DFT results

Formula & Symmetry & System & Theory & Result \\
\hline
trigonal In$_2$Ga$_2$NSb$_3$ & P3m1 & - & DFT-PBEsol & elastic constant C33 113.3 GPa; elastic constant C44 20.86 GPa; Poisson's ratio (Hill average) 0.312; Vickers hardness (empirical estimate) 3.565 GPa; longitudinal speed of sound in a polycrystal 3.828 km/s; transverse speed of sound in a polycrystal 2.002 km/s \\
tetragonal Ga$_4$AsPSb$_2$ & I-4 & +1% uniaxial strain along [100] & B3LYP & calculated smallest direct gap 0.913 eV; energy relative to the unstrained cell 0.629 meV/atom; uniaxial stress, positive in tension 0.770 GPa \\